Simulation summary

B–Pt pair (neutral atoms, isolated), ΔE = E_pair − ΣE_atom, lowest electronic state identified by scalar-relativistic MP2 (remark: not checked against measurements; lacks spin-orbit coupling, which matters here) → interaction energy (0.8 Å apart) 116.0 eV, interaction energy (0.9 Å apart) 65.60 eV, interaction energy (1 Å apart) 36.09 eV, interaction energy (1.1 Å apart) 18.51 eV, interaction energy (1.2 Å apart) 7.822 eV, interaction energy (1.3 Å apart) 1.255 eV
a-InGaZnO₄ model prepared by cooling at 270 K/ps, O atom (bonded to 1 In, 1 Ga and 1 Zn; 3.83 Å from the defect) (the lower in coupling of 2 such) at an O vacancy (charge +2; the missing O was bonded to 2 In and 1 Zn; nearest metals Zn at 2.0 Å, In at 2.5 Å, In at 2.6 Å, Zn at 2.8 Å and Zn at 3.0 Å) by HSE06 on r²SCAN geometries (remark: such values missed their lab check; a learned potential made the glass; includes a lasting rearrangement of the glass; the sign means little, as η is near 1) → quadrupole coupling C_Q of ¹⁷O 4.77 MHz